1. Al₂PdPtCa (No. 129): optB86b-vdW density of states within about 0.4 eV of the Fermi level 0.495 states/eV per atom
2. Ag2Zn3Al2 (C2/m), neutral Zn-on-Ag antisite, 28-atom cell: r2SCAN+D4+SOC density of states within about 0.4 eV of the Fermi level 0.304 states/eV per atom
3. Ti4AuAsN2 (P-6m2), Sn substituting for As, 1 in 4: DFT-HSE06 density of states within about 0.4 eV of the Fermi level 0.407 states/eV per atom
4. Sc3Pd2Zn7 (C2/m): r2SCAN+SOC density of states within about 0.4 eV of the Fermi level 0.687 states/eV per atom